HSE run on O vacancy with 2 Al in place of Zr and Hf beside it near the interface of orthorhombic Hf0.5Zr0.5O2(100) on amorphous SiO2, offset 0.7 Å from interface no. 1 toward the interior of the orthorhombic Hf₀.₅Zr₀.₅O₂ (remark: one site in one model; shallow levels aren't counted; includes a wider rearrangement of the stack) finished: favored charge state at E_F = E_V of orthorhombic Hf₀.₅Zr₀.₅O₂ = 0.00 e, preferred charge state with E_F at the bottom of the conduction band of orthorhombic Hf₀.₅Zr₀.₅O₂ = -2 e